Relaxed structures from a DFT study of Ni(cyclo[C(CHCH3)CHCHCHCH])(EtCp) adsorbed on Ni/Si-terminated NiSi(010) (axes b < a < c)

They can include metastable forms and reference structures, such as a clean host or a free molecule. Learned potentials proposed many of the starting structures, and made any amorphous part.

A slab (C14H17Ni61Si60), relaxed in rev-vdW-DF2 with the first 48 atoms held:
152
Lattice="15.2252 0 0 -4.7476 11.3801 0 0 0 25" pbc="T T F"
Ni 6.304 1.151 6
Ni 13.917 1.151 6
Ni 0.941 2.584 6
Ni 8.554 2.584 6
Si 3.21 2.788 6
Si 10.822 2.788 6
Si -1.292 3.429 6
Si 6.32 3.429 6
Ni 2.184 4.944 6
Ni 9.797 4.944 6
Ni 4.434 6.378 6
Ni 12.046 6.378 6
Si -0.91 6.582 6
Si 6.702 6.582 6
Si 2.2 7.222 6
Si 9.813 7.222 6
Ni -1.936 8.738 6
Ni 5.677 8.738 6
Ni 0.314 10.171 6
Ni 7.926 10.171 6
Si 2.582 10.375 6
Si 10.195 10.375 6
Si -1.92 11.015 6
Si 5.693 11.015 6
Si 4.785 0.365 7.682
Si 12.397 0.365 7.682
Si 0.283 1.005 7.682
Si 7.895 1.005 7.682
Ni 2.552 1.209 7.682
Ni 10.164 1.209 7.682
Ni 4.801 2.643 7.682
Ni 12.414 2.643 7.682
Si 0.665 4.158 7.682
Si 8.277 4.158 7.682
Si 3.775 4.798 7.682
Si 11.388 4.798 7.682
Ni -1.569 5.003 7.682
Ni 6.044 5.003 7.682
Ni 0.681 6.436 7.682
Ni 8.294 6.436 7.682
Si 4.157 7.952 7.682
Si 11.77 7.952 7.682
Si -0.345 8.592 7.682
Si 7.268 8.592 7.682
Ni 1.924 8.796 7.682
Ni 9.537 8.796 7.682
Ni -3.439 10.229 7.682
Ni 4.174 10.229 7.682
Ni 13.887 1.16 9.344
Si 3.185 2.773 9.34
Si 6.345 3.376 9.316
Ni 9.81 4.922 9.324
Ni 12.067 6.359 9.35
Si 6.645 6.614 9.299
Si 9.879 7.203 9.293
Ni -1.936 8.725 9.345
Ni 5.654 8.754 9.342
Si 10.145 10.402 9.312
Si -1.913 11.014 9.346
Ni 6.317 1.109 9.396
Ni 0.918 2.592 9.364
Ni 8.568 2.55 9.379
Si 10.825 2.77 9.364
Si -1.319 3.435 9.364
Ni 2.163 4.948 9.413
Ni 4.4 6.387 9.401
Si -0.887 6.578 9.383
Si 2.171 7.23 9.384
Ni 0.31 10.154 9.369
Ni 7.886 10.179 9.406
Si 2.595 10.344 9.374
Si 5.683 11.034 9.368
Ni 8.317 6.443 10.823
Ni 6.1 4.956 10.947
Ni 9.552 8.775 10.941
Ni -3.472 10.235 10.931
Si 4.703 0.394 11
Si 0.284 1 11.006
Ni 4.803 2.65 11.01
Si 0.602 4.185 11.042
Si 8.266 4.187 10.981
Si 3.84 4.704 10.967
Si 11.74 7.959 11.007
Si 7.247 8.536 11.04
Si 12.41 0.399 11.093
Si 7.969 0.947 11.057
Ni 2.541 1.214 11.052
Ni 10.21 1.195 11.116
Ni 12.38 2.677 11.065
Si 11.36 4.84 11.062
Ni -1.592 5.003 11.06
Si 4.162 8.017 11.071
Si -0.357 8.583 11.057
Ni 1.931 8.787 11.083
Ni 4.215 10.25 11.08
Ni 0.646 6.488 11.155
Ni 6.276 1.098 12.423
Ni 2.209 4.937 12.443
Ni 4.544 6.276 12.388
Ni 0.917 2.565 12.546
Ni 8.459 2.61 12.507
Ni 7.996 10.079 12.49
Ni 0.177 10.197 12.519
Ni 13.952 1.112 12.591
Si 10.694 2.95 12.638
Ni 9.67 5.006 12.571
Ni 11.926 6.408 12.598
Si 6.829 6.529 12.58
Ni -2.028 8.734 12.563
Si 3.184 2.86 12.698
Si -1.232 3.382 12.7
Si 6.299 3.4 12.711
Si -1.056 6.656 12.714
Si 9.776 7.28 12.669
Ni 5.701 8.58 12.724
Si 2.453 10.405 12.688
Si 10.237 10.423 12.66
Si 5.843 10.893 12.733
Si -1.982 10.99 12.68
Si 2.387 7.2 12.763
C 3.082 9.64 14.346
C 4.111 2.668 14.43
Ni 3.574 5.597 14.372
H 4.272 1.577 14.536
C 5.439 3.475 14.475
C 2.653 8.151 14.468
C 4.577 9.626 14.536
C 5.349 10.916 14.604
H 8.483 1.019 14.663
C 5.016 8.342 14.86
H 1.284 2.715 14.979
H 6.175 2.909 15.087
C 3.864 7.425 15.064
H 1.732 8.035 15.06
H 6.309 10.732 15.117
C 9.368 0.708 15.249
H 2.629 10.239 15.16
H 10.035 1.579 15.313
C 5.08 4.709 15.275
H 6 8.144 15.292
C 3.261 3.271 15.494
H 2.417 0.584 15.635
H 5.866 5.376 15.637
C 1.941 2.707 15.884
C 3.888 4.397 16.032
H 3.775 7.142 16.131
H 9.032 0.461 16.271
C 2.015 1.263 16.402
H 1.453 3.362 16.623
H 1.01 0.903 16.664
H 3.517 4.945 16.901
H 2.655 1.193 17.294

A slab (C14H17Ni61Si60), relaxed in rev-vdW-DF2 with the first 48 atoms held:
152
Lattice="15.2252 0 0 -4.7476 11.3801 0 0 0 25" pbc="T T F"
Ni 6.304 1.151 6
Ni 13.917 1.151 6
Ni 0.941 2.584 6
Ni 8.554 2.584 6
Si 3.21 2.788 6
Si 10.822 2.788 6
Si -1.292 3.429 6
Si 6.32 3.429 6
Ni 2.184 4.944 6
Ni 9.797 4.944 6
Ni 4.434 6.378 6
Ni 12.046 6.378 6
Si -0.91 6.582 6
Si 6.702 6.582 6
Si 2.2 7.222 6
Si 9.813 7.222 6
Ni -1.936 8.738 6
Ni 5.677 8.738 6
Ni 0.314 10.171 6
Ni 7.926 10.171 6
Si 2.582 10.375 6
Si 10.195 10.375 6
Si -1.92 11.015 6
Si 5.693 11.015 6
Si 4.785 0.365 7.682
Si 12.397 0.365 7.682
Si 0.283 1.005 7.682
Si 7.895 1.005 7.682
Ni 2.552 1.209 7.682
Ni 10.164 1.209 7.682
Ni 4.801 2.643 7.682
Ni 12.414 2.643 7.682
Si 0.665 4.158 7.682
Si 8.277 4.158 7.682
Si 3.775 4.798 7.682
Si 11.388 4.798 7.682
Ni -1.569 5.003 7.682
Ni 6.044 5.003 7.682
Ni 0.681 6.436 7.682
Ni 8.294 6.436 7.682
Si 4.157 7.952 7.682
Si 11.77 7.952 7.682
Si -0.345 8.592 7.682
Si 7.268 8.592 7.682
Ni 1.924 8.796 7.682
Ni 9.537 8.796 7.682
Ni -3.439 10.229 7.682
Ni 4.174 10.229 7.682
Ni 13.887 1.16 9.344
Si 3.185 2.773 9.34
Si 6.344 3.376 9.317
Ni 9.809 4.922 9.324
Ni 12.067 6.359 9.35
Si 6.645 6.614 9.299
Si 9.879 7.203 9.293
Ni -1.936 8.725 9.345
Ni 5.654 8.754 9.342
Si 10.145 10.402 9.312
Si -1.913 11.014 9.346
Ni 6.317 1.109 9.396
Ni 0.918 2.592 9.364
Ni 8.567 2.55 9.379
Si 10.825 2.77 9.363
Si -1.319 3.435 9.364
Ni 2.163 4.948 9.413
Ni 4.4 6.387 9.401
Si -0.888 6.579 9.383
Si 2.171 7.23 9.384
Ni 0.311 10.155 9.369
Ni 7.886 10.179 9.407
Si 2.595 10.345 9.374
Si 5.683 11.034 9.368
Ni 8.316 6.443 10.823
Ni 6.1 4.956 10.949
Ni 9.552 8.775 10.941
Ni -3.472 10.235 10.931
Si 4.703 0.394 11
Si 0.283 0.999 11.005
Ni 4.803 2.65 11.011
Si 0.602 4.186 11.042
Si 8.266 4.187 10.982
Si 3.839 4.704 10.968
Si 11.74 7.959 11.007
Si 7.248 8.536 11.04
Si 12.41 0.4 11.093
Si 7.969 0.947 11.058
Ni 2.541 1.214 11.052
Ni 10.209 1.195 11.116
Ni 12.379 2.678 11.065
Si 11.359 4.84 11.062
Ni -1.592 5.003 11.059
Si 4.162 8.018 11.071
Si -0.357 8.584 11.057
Ni 1.931 8.788 11.084
Ni 4.214 10.25 11.08
Ni 0.645 6.489 11.154
Ni 6.276 1.098 12.424
Ni 2.208 4.939 12.442
Ni 4.544 6.276 12.389
Ni 0.915 2.565 12.545
Ni 8.458 2.61 12.508
Ni 7.996 10.079 12.489
Ni 0.177 10.197 12.52
Ni 13.951 1.112 12.59
Si 10.693 2.95 12.638
Ni 9.669 5.006 12.571
Ni 11.926 6.408 12.598
Si 6.83 6.529 12.581
Ni -2.028 8.734 12.564
Si 3.183 2.861 12.698
Si -1.233 3.383 12.7
Si 6.297 3.4 12.715
Si -1.056 6.657 12.714
Si 9.776 7.28 12.669
Ni 5.702 8.58 12.724
Si 2.453 10.406 12.688
Si 10.236 10.424 12.659
Si 5.843 10.893 12.733
Si -1.982 10.99 12.682
Si 2.387 7.201 12.764
C 3.083 9.641 14.347
C 4.102 2.675 14.433
Ni 3.575 5.598 14.373
H 4.258 1.584 14.547
C 5.435 3.476 14.479
C 2.653 8.152 14.468
C 4.578 9.627 14.536
C 5.351 10.916 14.604
H 8.487 1.021 14.663
C 5.017 8.343 14.86
H 1.273 2.747 14.971
H 6.168 2.905 15.091
C 3.865 7.426 15.064
H 1.733 8.036 15.061
H 6.311 10.732 15.117
C 9.37 0.709 15.249
H 2.631 10.24 15.161
H 10.039 1.579 15.314
C 5.082 4.711 15.278
H 6.001 8.145 15.292
C 3.252 3.288 15.493
H 2.384 0.611 15.649
H 5.87 5.378 15.637
C 1.925 2.739 15.879
C 3.889 4.406 16.036
H 3.776 7.144 16.131
H 9.033 0.462 16.271
C 1.982 1.299 16.408
H 1.44 3.405 16.611
H 0.971 0.95 16.664
H 3.52 4.956 16.905
H 2.612 1.229 17.307

A slab (C14H17Ni61Si60), relaxed in rev-vdW-DF2 with the first 48 atoms held:
152
Lattice="15.2252 0 0 -4.7476 11.3801 0 0 0 25" pbc="T T F"
Ni 6.304 1.151 6
Ni 13.917 1.151 6
Ni 0.941 2.584 6
Ni 8.554 2.584 6
Si 3.21 2.788 6
Si 10.822 2.788 6
Si -1.292 3.429 6
Si 6.32 3.429 6
Ni 2.184 4.944 6
Ni 9.797 4.944 6
Ni 4.434 6.378 6
Ni 12.046 6.378 6
Si -0.91 6.582 6
Si 6.702 6.582 6
Si 2.2 7.222 6
Si 9.813 7.222 6
Ni -1.936 8.738 6
Ni 5.677 8.738 6
Ni 0.314 10.171 6
Ni 7.926 10.171 6
Si 2.582 10.375 6
Si 10.195 10.375 6
Si -1.92 11.015 6
Si 5.693 11.015 6
Si 4.785 0.365 7.682
Si 12.397 0.365 7.682
Si 0.283 1.005 7.682
Si 7.895 1.005 7.682
Ni 2.552 1.209 7.682
Ni 10.164 1.209 7.682
Ni 4.801 2.643 7.682
Ni 12.414 2.643 7.682
Si 0.665 4.158 7.682
Si 8.277 4.158 7.682
Si 3.775 4.798 7.682
Si 11.388 4.798 7.682
Ni -1.569 5.003 7.682
Ni 6.044 5.003 7.682
Ni 0.681 6.436 7.682
Ni 8.294 6.436 7.682
Si 4.157 7.952 7.682
Si 11.77 7.952 7.682
Si -0.345 8.592 7.682
Si 7.268 8.592 7.682
Ni 1.924 8.796 7.682
Ni 9.537 8.796 7.682
Ni -3.439 10.229 7.682
Ni 4.174 10.229 7.682
Ni 6.303 1.136 9.338
Si 3.198 2.803 9.338
Si -1.3 3.404 9.35
Si 6.327 3.409 9.324
Ni 4.416 6.376 9.345
Si 6.678 6.605 9.333
Ni 5.655 8.745 9.346
Si 2.568 10.37 9.339
Si 10.176 10.369 9.346
Si -1.903 10.989 9.332
Ni 13.903 1.137 9.393
Ni 0.933 2.586 9.394
Ni 8.555 2.57 9.37
Si 10.828 2.749 9.371
Ni 2.171 4.943 9.362
Ni 9.782 4.927 9.363
Ni 12.042 6.373 9.39
Si -0.893 6.585 9.367
Si 2.182 7.215 9.367
Si 9.794 7.222 9.361
Ni -1.92 8.724 9.386
Ni 0.316 10.152 9.364
Ni 7.908 10.169 9.357
Si 5.683 11.033 9.374
Si 4.829 0.386 11.032
Si 12.341 0.366 11.044
Si 0.335 0.946 11.012
Si 7.897 1.004 11.046
Ni 2.609 1.183 10.975
Ni 4.807 2.655 10.983
Si 8.212 4.186 10.997
Si 11.4 4.669 10.978
Si 3.797 4.791 11.021
Ni -1.54 4.988 10.994
Ni 6.042 5.002 10.976
Ni 8.248 6.478 11.014
Si 4.162 7.945 11.043
Si 11.711 8.028 10.961
Si 7.253 8.593 11.031
Ni 4.142 10.231 11.001
Ni -3.442 10.252 11.043
Ni 10.169 1.205 11.121
Ni 12.397 2.644 11.118
Si 0.651 4.206 11.059
Ni 0.672 6.461 11.104
Si -0.313 8.571 11.091
Ni 1.958 8.78 11.054
Ni 9.523 8.817 11.071
Ni 11.987 6.329 12.29
Ni 9.734 4.958 12.432
Ni 13.917 1.094 12.46
Ni 0.984 2.518 12.455
Ni 8.502 2.615 12.545
Ni 6.296 1.167 12.596
Si 3.218 2.84 12.645
Si -1.151 3.359 12.64
Ni 2.205 4.896 12.568
Ni 4.439 6.325 12.586
Ni -2.006 8.649 12.557
Ni 5.653 8.679 12.588
Ni 0.338 10.158 12.575
Ni 7.834 10.153 12.569
Si -1.787 10.929 12.561
Si 6.355 3.453 12.693
Si -1.041 6.552 12.737
Si 6.678 6.61 12.693
Si 2.313 7.157 12.674
Si 9.872 7.215 12.677
Si 10.142 10.402 12.732
Si 2.585 10.478 12.708
Si 5.654 10.934 12.701
Si 10.766 2.907 12.796
Ni 11.465 7.462 14.284
C -1.454 4.203 14.372
H 13.019 1.402 14.48
C -1.039 5.685 14.534
C 11.487 2.966 14.671
C 10.35 10.213 14.693
C 12.337 4.159 14.778
H 8.055 10.193 14.826
H -0.852 3.559 15.045
H -0.059 5.827 15.011
H -1.773 9.565 15.043
H -4.689 11.261 14.983
H 11.456 0.833 15.113
C 12.162 1.676 15.136
C 9.001 9.702 15.084
H 10.551 3.129 15.234
C 11.973 5.389 15.34
C -2.181 6.319 15.263
C 11.319 9.253 15.337
H 2.128 0.475 15.491
C 9.127 8.526 15.758
C -2.54 9.692 15.829
H 11.029 5.533 15.869
H -2.011 7.139 15.962
C 10.541 8.242 15.964
H 8.307 7.897 16.105
H 12.553 1.781 16.162
C -2.485 11.143 16.321
H -2.243 9.025 16.656
H 10.902 7.624 16.791
H -1.503 11.352 16.77
H -3.26 11.343 17.076
